DFT results

| crystal | space group | case | theory | result |
|---|---|---|---|---|
| HfCuGeSi | P4/nmm | - | r²SCAN+rVV10 | calculated E_gap 0.0 eV |
| NiOs₂PdSn₄Ta₄ | I4̄, No. 82 | +3% biaxial strain in the (001) plane | DFT (PBEsol) | V/N 20 Å³/atom |
| iron aluminum germanide (Fe₄Al₃Ge) | P4/mmm, No. 123 | - | PBEsol+SOC | net magnetic moment μ 0.2 μB per atom |
| Pt-Ni-Au compound PtNi₆Au | P4/mmm, No. 123 | - | DFT (PBEsol) | density of states N(E) averaged over approximately E_F ± 0.2 eV 1.596 states/eV per atom; spin polarisation near the Fermi level -72.33 %; largest atomic spin magnetic moment 0.618 μB |
| Co-Cu-Ag compound Co₄CuAg | P4/mmm, No. 123 | - | PET-OMat-S (machine-learned potential) | V/N 12 Å³/atom |
| CdGeRb₂Se₄ | I4̄, No. 82 | I-4 order with 100% unlike pairs | PBEsol0 | calculated E_gap 3.0 eV |
| strontium scandium carbide (Sr₄Sc₂C) | I4₁/amd, No. 141 | - | SevenNet-l3i5 (machine-learned potential) | V/N 35 Å³/atom |
| K2ZnSnSe4 | I-42m | on the lattice of Tl2ZnSnSe4 | DFT (PBEsol) | G_VRH 15.41 GPa; Young's modulus (Voigt–Reuss–Hill average) 38.71 GPa; second-order elastic constant C11 44.99 GPa; second-order elastic constant C12 15.15 GPa; second-order elastic constant C13 11.55 GPa |
| Ca2CdO3 | P-3m1 | - | DFT (r2SCAN) | second-order elastic constant C13 79.64 GPa; second-order elastic constant C33 209.0 GPa; second-order elastic constant C44 62.46 GPa; Poisson's ratio ν_H in the Hill approximation 0.277; longitudinal sound speed in the polycrystalline material 6.626 km s⁻¹; polycrystalline transverse sound velocity 3.683 km s⁻¹ |
| strontium tantalum oxide (SrTa₂O₆) | C2/m, No. 12 | +1.5% biaxial strain in the (100) plane, other dimensions held | DFT (r2SCAN) | ΔE vs. the undeformed cell 4.496 meV per atom; mean in-plane normal stress in the tension-positive convention 3.508 GPa |
| Br₄Rb₂S | I4/mmm, No. 139 | - | DFT (PBEsol) | second-order elastic constant C33 18.95 GPa; second-order elastic constant C44 6.53 GPa; Poisson's ratio ν_H in the Hill approximation 0.255; longitudinal sound speed in the polycrystalline material 2.340 km s⁻¹; polycrystalline transverse sound velocity 1.342 km s⁻¹; Debye temperature (elastic) 133.9 K |
| Ti3Ta2NbGe4 | Amm2 | +1% biaxial strain in the (001) plane | DFT (PBEsol) | V/N 16 Å³/atom |